HSE predicts that trigonal C4 Hf1 Si1 Zr2 (P3m1, trigonal) has a calculated direct gap Eg,dir of 1.716 eV.

HSE gives tetragonal Be4 Hg1 S5 (I-4m2, tetragonal) a calculated direct gap Eg,dir of 3.102 eV.